First-principles data

| crystal | space group | case | functional | remark | result |
|---|---|---|---|---|---|
| wurtzite GaN | P63mc | F on N's site next to Mg on Ga's site, charge +1, atom: N with 3 Ga at 1.91 to 1.92 Å and 1 Mg at 1.99 Å, 2.0 Å from the defect | HSE06 ΔSCF on r2SCAN geometries | such values missed their lab check | core-level N 1s binding-energy shift (relative to the perfect crystal) -0.30 eV |
| 4H-silicon carbide | - | V_Si–N_C center, 4H polytype, charge -3, on the Si site with 4 C at 1.88 to 1.89 Å and the C site with 4 Si at 1.88 to 1.90 Å, atom: N with 3 Si at 1.76 Å, part of the defect | r2SCAN ΔSCF | such values missed their lab check | core-level N 1s binding-energy shift (relative to N on C's site at charge +1) -3.10 eV; initial-state part of the N 1s shift (relative to N on C's site at charge +1) -3.41 eV; final-state (screening) part of the N 1s shift (relative to N on C's site at charge +1) 0.31 eV |
| adsorbate-free Ir(111) | - | N atom (bonded to 2 C and Ta; N-C 1.45 Å, N-Ta 2.08 Å) of intact adsorbed Ta(NMe2)5, θ = 0.98 nm⁻² | PBEsol ΔSCF on r2SCAN+rVV10 geometries | not checked against measurements; partly dissociated, with a bond stretched by over 18%; the hole is probably overscreened in this small cell; a charge-transfer final state, so the main line may lie higher | core-level N 1s binding-energy shift (relative to N bonded to 2 C and Ta in gaseous Ta(NMe2)5, 1.45, 1.45 and 2.04 Å from its heavy neighbours, after adding the adsorbate-free surface's work function) 0.51 eV |
| SiO2-on-GaN heterostructure with (1-100) substrate orientation | - | N atom (bonded to 4 Ga at 1.94 to 1.96 Å; 6.2 Å into the GaN from the interface) in a stack | r2SCAN ΔSCF on HSE06 geometries | atoms' shifts narrowly missed their lab check; one small model of the interface | core-level N 1s binding-energy shift (relative to the mean line inside the GaN) 0.00 eV |
| (101)-oriented α-cristobalite SiO2 with a single-silanol surface concentration of 4.9 × 10¹⁴ cm⁻² | - | N atom (in C6H18N3O3Sn; bonded to 2 C and Sn; accepting an H bond from O; one of 3 alike) of the adsorbed product of the step O-Sn(NMe2)3* + O3 → O-Sn(NMe2)2(NMeCH2-OOOH)* (earlier: Sn(NMe2)4 binds at O-H and loses NMe2 as HNMe2), θ = 0.61 nm⁻² | PBEsol ΔSCF on r2SCAN+rVV10 geometries | not checked against measurements; the product may have lower forms | core-level N 1s binding-energy shift (relative to N bonded to 2 C and Sn in gaseous Sn(NMe2)4) 1.15 eV |
| pristine RuAl (110) facet | - | N atom (in H4NSi3; bonded to 3 Si) of reacted trisilylamine (split into H4NSi3 (on Al and Ru) and 5 × H (on Ru)), θ = 1.00 nm⁻² | r2SCAN ΔSCF on r2SCAN+rVV10 geometries | not checked against measurements; other products may be lower | core-level N 1s binding-energy shift (relative to N bonded to 3 Si in gaseous SiH3(NSi2H6), after adding the adsorbate-free surface's work function) -2.88 eV; initial-state part of the N 1s shift (relative to N bonded to 3 Si in gaseous SiH3(NSi2H6), after adding the adsorbate-free surface's work function) 0.14 eV; final-state (screening) part of the N 1s shift (relative to N bonded to 3 Si in gaseous SiH3(NSi2H6), after adding the adsorbate-free surface's work function) -3.02 eV |
| β-Si3N4(0001) with 6.0 NH2 and 6.0 NH per nm² | - | N atom (in C3H12HfN3; bonded to 2 C and Hf) of the adsorbed product of the step N-Hf(NH2)(NEtMe)2* + NH3 → N-Hf(NH2)2(NEtMe)* + HNEtMe (earlier: Hf(NEtMe)4 binds at N-H and loses NEtMe as HNEtMe, then NH3 replaces the grafted group's NEtMe with NH2, releasing HNEtMe), coverage 0.67 per nm² | HSE06 ΔSCF on r2SCAN+rVV10 geometries | not checked against measurements; the product may have lower forms | core-level N 1s binding-energy shift (relative to N bonded to 2 C and Hf in gaseous Hf(NEtMe)4) -1.39 eV |
| amorphous HfO2 between TiN(001) electrodes with 5.2 more O per nm² | - | N atom (bonded to 5 Ti at 2.07 to 2.18 Å; 2.7 Å from the defect's centre; in the electrode's outer plane) at Ti on Hf's site (2.6 Å into the amorphous HfO2 from the electrode's outer plane) in a stack | LAK ΔSCF on r2SCAN geometries | atoms' shifts narrowly missed their lab check; one small model of the interface; the stack has a lower, rebuilt form | core-level N 1s binding-energy shift (relative to the same atom without the defect) -0.06 eV |
| bare NiAl(110) | - | N atom (bonded to 2 C and Hf; one of 2 alike) of intact adsorbed Hf(NMe2)4, coverage 1.08 per nm² | RPBE ΔSCF on r2SCAN+rVV10 geometries | not checked against measurements; the hole is probably overscreened in this small cell | core-level N 1s binding-energy shift (relative to N bonded to 2 C and Hf in gaseous Hf(NMe2)4, after adding the adsorbate-free surface's work function) -0.14 eV |
| bare W(110) | - | N atom (in C6H15NSi; bonded to 2 C and Si, and to W of the surface) of reacted SiH3(NiPr2) (split into C6H16NSi (on W) and H (on W)), coverage 0.88 per nm² | r2SCAN ΔSCF on r2SCAN+rVV10 geometries | not checked against measurements; other products may be lower | core-level N 1s binding-energy shift (relative to N bonded to 2 C and Si in gaseous SiH3(NiPr2), after adding the adsorbate-free surface's work function) -0.17 eV; initial-state part of the N 1s shift (relative to N bonded to 2 C and Si in gaseous SiH3(NiPr2), after adding the adsorbate-free surface's work function) 2.43 eV; final-state (screening) part of the N 1s shift (relative to N bonded to 2 C and Si in gaseous SiH3(NiPr2), after adding the adsorbate-free surface's work function) -2.60 eV |
| clean Si(100)-p(2×2) with buckled dimers | - | N atom (bonded to N and C, and to Si of the surface) of intact adsorbed benzotriazole, θ = 0.85 nm⁻² | HSE06 ΔSCF on r2SCAN+rVV10 geometries | not checked against measurements; less sure, as electrons probably drifted into a level that the hole pulls down | core-level N 1s binding-energy shift (relative to N bonded to N and C in gaseous benzotriazole) 0.94 eV |
| HfO2-on-GaN heterostructure with (0001) substrate orientation | - | N atom (bonded to 4 Ga at 1.93 to 1.95 Å; 6.2 Å into the GaN from the interface at the N face (000-1) of GaN) in a stack | HSE06 ΔSCF | atoms' shifts narrowly missed their lab check; one small model of the interface | core-level N 1s binding-energy shift (relative to the mean line inside the GaN) -0.01 eV |